Q: What does AMSET (on HSE06's bands) give for RbNbS2 (space group P-6m2) (wavelength: 850, thickness: 1500, diameter: 20, bias: 2, gap: HSE06, bands: hse06)?
A: The μn (photodiode) is 99.6 cm²/Vs and the μh (photodiode) is 124.6 cm²/Vs.

Task: estimate the AMSET (on r²SCAN's bands) result for MgInGaTe₂Se₂ (space group P1).
Answer: μn (photodiode) 278.1 cm²/Vs and μh (photodiode) 66.2 cm²/Vs

Q: What does AMSET (on r²SCAN's bands) give for Pd3P2Se6S2 (space group P-3m1)?
A: The μn (photodiode) is 233.1 cm²/Vs and the μh (photodiode) is 41.4 cm²/Vs.

Task: estimate the AMSET (on r²SCAN's bands) result for CuBS₂ (space group Pna2₁) (wavelength: 355, thickness: 2000, diameter: 80, bias: 5, gap: HSE06, bands: semilocal).
Answer: μn (photodiode) 150.0 cm²/Vs and μh (photodiode) 274.7 cm²/Vs

Q: What does AMSET (on r²SCAN's bands) give for Sr₂LaAlGe₂O₉ (space group P3m1) (wavelength: 248, thickness: 2000, diameter: 50, bias: 3, gap: HSE06, bands: semilocal)?
A: The μn (photodiode) is 157.8 cm²/Vs and the μh (photodiode) is 10.5 cm²/Vs.

Task: estimate the AMSET (on r²SCAN's bands) result for In2Si2O7 (space group P21/c) (wavelength: 248, thickness: 2000, diameter: 80, bias: 5, gap: HSE06, bands: semilocal).
Answer: μn (photodiode) 65.5 cm²/Vs and μh (photodiode) 1.6 cm²/Vs

Task: estimate the AMSET (on r²SCAN's bands) result for MgIn2O4 (space group Imma).
Answer: μn (photodiode) 250.4 cm²/Vs and μh (photodiode) 4.4 cm²/Vs

Q: What does AMSET (on r²SCAN's bands) give for MgZnO₂ (space group I4₁/amd) (wavelength: 193, thickness: 1200, diameter: 40, bias: 3, gap: HSE06, bands: semilocal)?
A: The μn (photodiode) is 198.5 cm²/Vs and the μh (photodiode) is 41.7 cm²/Vs.

Q: What does AMSET (on HSE06's bands) give for HgCdSi₂As₄ (space group I-4) (wavelength: 940, thickness: 600, diameter: 5, bias: 1.2, gap: HSE06, bands: hse06)?
A: The μn (photodiode) is 1836.8 cm²/Vs and the μh (photodiode) is 266.9 cm²/Vs.

Q: What does AMSET (on r²SCAN's bands) give for FeGeSi (space group Cmce) (wavelength: 940, thickness: 600, diameter: 5, bias: 1.2, gap: own, bands: semilocal)?
A: The μn (photodiode) is 14.6 cm²/Vs and the μh (photodiode) is 992.6 cm²/Vs.

Q: What does AMSET (on HSE06's bands) give for ZnGa6SiAs8 (space group F-43m) (wavelength: 850, thickness: 600, diameter: 5, bias: 1.2, gap: HSE06, bands: hse06)?
A: The μn (photodiode) is 3250.8 cm²/Vs and the μh (photodiode) is 327.4 cm²/Vs.

Q: What does AMSET (on r²SCAN's bands) give for PbGa2O5 (space group C2/c) (wavelength: 355, thickness: 2000, diameter: 80, bias: 5, gap: HSE06, bands: semilocal, shift: 0.54) (remark: with an input set by hand)?
A: The μn (photodiode) is 292.4 cm²/Vs and the μh (photodiode) is 2.9 cm²/Vs.

Task: estimate the AMSET (on r²SCAN's bands) result for As₂O₅ (space group C2/c) (wavelength: 213, thickness: 1000, diameter: 30, bias: 2, gap: HSE06, bands: semilocal).
Answer: μn (photodiode) 81.3 cm²/Vs and μh (photodiode) 3.4 cm²/Vs

Task: estimate the AMSET (on r²SCAN's bands) result for YMo₂SbO₉ (space group C2/c).
Answer: μn (photodiode) 2.9 cm²/Vs and μh (photodiode) 0.7 cm²/Vs

Q: What does AMSET (on r²SCAN's bands) give for MgGeAs₂ (space group I-42d) (wavelength: 670, thickness: 2500, diameter: 30, bias: 5, gap: HSE06, bands: semilocal, hole mobility: 130) (remark: with an input set by hand)?
A: The μn (photodiode) is 2227.1 cm²/Vs.

Q: What does AMSET (on r²SCAN's bands) give for perovskite SrBiO₃?
A: The μn (photodiode) is 69.2 cm²/Vs and the μh (photodiode) is 18.3 cm²/Vs.